Simulation summary

compound	space group	system	theory	result
tetragonal CuLi$_{2}$PS$_{4}$	I-42m	-	DSH	computed band gap E$_{g}$ 3.44 eV
Sc4SbS3	I4/mmm	on the lattice of Sc4AsS3	SOGGA	density of electronic states g(E) within roughly 0.2 eV on either side of the Fermi level 0.456 states/eV per atom
Rb2GeBr3Cl2I	Cm	Cm order with 50% unlike pairs	PBEsol	theoretical density 3.943 g/cc; mean nearest-neighbour distance 2.709 Å; a 10.46 Å; unit-cell edge length b 10.57 Å; c lattice constant 10.38 Å; conventional unit-cell parameter β 91.00 degrees
Heusler AlCu$_{2}$Ti	-	ε$_{biax}$ = +2.4% in the (111) plane, all other strains zero	HSE06	computed band gap E$_{g}$ 0.00 eV